First-principles data

## Sc5In2N7 in C2/m
PBEsol results
volume: 11.5 Å³/atom